DFT results

We ran r2SCAN on the (1-10) facet of Ag3AuF12 (silver gold fluoride) in P-1, no. 2 (F-terminated, with F and F beneath) and found that its tensile surface stress τ averaged over in-plane directions is 0.6 N/m.

When the (10-11) surface of TlCrTe2 in P-3m1 (ending in half a plane of Te over half a plane of Cr, half a plane of Te and Tl) is calculated with r2SCAN+rVV10, the tensile surface stress τ averaged over in-plane directions is 0.6 N/m.

We ran r2SCAN on intermetallic Sc3In2Ga (100) in P4/mmm, no. 123 (terminated by half a layer of In2Ga, with 3 Sc beneath) and found that its tensile surface stress τ averaged over in-plane directions is 0.9 N/m.

We ran r2SCAN on the (102) facet of HfCuSi2 (hafnium copper silicide) in P4/nmm, no. 129 (CuSi-terminated, with Hf beneath) and found that its tensile surface stress τ averaged over in-plane directions is 0.3 N/m.

We ran r2SCAN on the (100) surface of CaPtO3 in Cmcm (ending in CaPtO3 over CaPtO3) and found that its tensile surface stress τ averaged over in-plane directions is -0.2 N/m.

We ran r2SCAN on the (010) facet of Bi2NiCoO6 (bismuth nickel cobalt oxide) in P21/c, no. 14 (O-terminated, with O and Bi beneath) and found that its tensile surface stress τ averaged over in-plane directions is 1.7 N/m.

We ran r2SCAN+rVV10 on intermetallic Li4Ba3Bi4 (121) in Immm, no. 71 (Li-terminated, with Bi beneath) and found that its tensile surface stress τ averaged over in-plane directions is 0.2 N/m.

When intermetallic YPdZn2 (010) in Cmcm, no. 63 (Y-terminated, with 2 Zn beneath) is calculated with r2SCAN, the tensile surface stress τ averaged over in-plane directions is 1.0 N/m.

When AlB2-type ZrB2 (10-10) (terminated by half a layer of Zr, with B beneath) is calculated with r2SCAN, the tensile surface stress τ averaged over in-plane directions is 1.9 N/m.

When the (001) surface of SrIr in Cmcm (ending in SrIr over SrIr) is calculated with r2SCAN, the tensile surface stress τ averaged over in-plane directions is 1.1 N/m.

When the (100) facet of TiB (titanium boride) in Pnma, no. 62 (Ti-terminated, with B beneath) is calculated with r2SCAN, the tensile surface stress τ averaged over in-plane directions is 1.1 N/m.

When the (110) facet of AgMn4O8 (silver manganese oxide) in I4/m, no. 87 (terminated by half a layer of Ag, with O beneath) is calculated with r2SCAN, the tensile surface stress τ averaged over in-plane directions is -0.2 N/m.

We ran r2SCAN on intermetallic La2MgPt2Zn3 (010) in Cm, no. 8 (La2MgPt2Zn3-terminated, with La2MgPt2Zn3 beneath) and found that its tensile surface stress τ averaged over in-plane directions is 1.1 N/m.

We ran r2SCAN+rVV10 on the (001) facet of Ba2AgAu4Sb3 (barium silver gold antimonide) in P-4m2, no. 115 (terminated by half a layer of Au, with Sb beneath) and found that its tensile surface stress τ averaged over in-plane directions is -0.6 N/m.

When intermetallic ScAgInSn (010) in Pmmm, no. 47 (terminated by half a layer of AgSn, with ScIn beneath) is calculated with r2SCAN, the tensile surface stress τ averaged over in-plane directions is 1.2 N/m.

We ran r2SCAN on La2CF2 (01-11) in P-3m1, no. 164 (F-terminated, with La beneath) and found that its tensile surface stress τ averaged over in-plane directions is 1.7 N/m.

We ran r2SCAN on the (001) facet of LaRhGe2 (lanthanum rhodium germanide) in Cmcm, no. 63 (LaRhGe2-terminated, with LaRhGe2 beneath) and found that its tensile surface stress τ averaged over in-plane directions is 1.8 N/m.

We ran r2SCAN on the (110) surface of LaNi4Rh in Cmmm (ending in half a plane of LaNi over Ni) and found that its tensile surface stress τ averaged over in-plane directions is 1.9 N/m.

When intermetallic TmCd2 (0001) in P6/mmm, no. 191 (terminated by half a layer of Tm, with 2 Cd beneath) is calculated with r2SCAN, the tensile surface stress τ averaged over in-plane directions is 0.0 N/m.

We ran r2SCAN on intermetallic K2CdPb (100) in Cmcm, no. 63 (K-terminated, with CdPb beneath) and found that its tensile surface stress τ averaged over in-plane directions is 0.4 N/m.

We ran r2SCAN on half-Heusler ScPdSb (100) (terminated by half a layer of Pd, with ScSb beneath) and found that its tensile surface stress τ averaged over in-plane directions is 1.0 N/m.

When intermetallic Li2Ca (111) in Fd-3m, no. 227 (terminated by half a layer of Li, with Ca beneath) is calculated with r2SCAN, the tensile surface stress τ averaged over in-plane directions is 0.4 N/m.

We ran r2SCAN on intermetallic Li2RhAl (100) in F-43m, no. 216 (terminated by half a layer of LiAl, with LiRh beneath) and found that its tensile surface stress τ averaged over in-plane directions is 0.8 N/m.

When intermetallic Pd5In3 (100) in Pbam, no. 55 (Pd-terminated, with In beneath) is calculated with r2SCAN, the tensile surface stress τ averaged over in-plane directions is 0.9 N/m.

We ran r2SCAN on the (110) surface of V in Pmma (ending in half a plane of V over V) and found that its tensile surface stress τ averaged over in-plane directions is 2.0 N/m.

When the (101) facet of Ni4FeS4 (nickel iron sulfide) in I-42m, no. 121 (terminated by half a layer of Ni, with S, Ni, S and NiFe beneath) is calculated with r2SCAN, the tensile surface stress τ averaged over in-plane directions is -1.4 N/m.

When intermetallic BaNi2Al5 (103) in Immm, no. 71 (Ni-terminated, with BaAl5 beneath) is calculated with r2SCAN, the tensile surface stress τ averaged over in-plane directions is 0.0 N/m.

When the (01-15) facet of AuRhS2 (gold rhodium sulfide) in R-3m, no. 166 (terminated by half a layer of Au, with S beneath) is calculated with r2SCAN, the tensile surface stress τ averaged over in-plane directions is 0.6 N/m.

We ran r2SCAN on Cs2GaH3P4O14 (001) in P21/c, no. 14 (O-terminated, with H beneath) and found that its tensile surface stress τ averaged over in-plane directions is 0.2 N/m.

When ordered Mg0.5Hg0.5S (11-20) in P3m1, no. 156 (MgHgS2-terminated, with MgHgS2 beneath) is calculated with r2SCAN, the tensile surface stress τ averaged over in-plane directions is 0.2 N/m.

When the (100) facet of CdAs2 (cadmium arsenide) in I4122, no. 98 (terminated by half a layer of Cd, with As beneath) is calculated with r2SCAN+rVV10, the tensile surface stress τ averaged over in-plane directions is 0.2 N/m.

When ε-AuSn2 (001) (Sn-terminated, with Au beneath) is calculated with r2SCAN, the tensile surface stress τ averaged over in-plane directions is 0.1 N/m.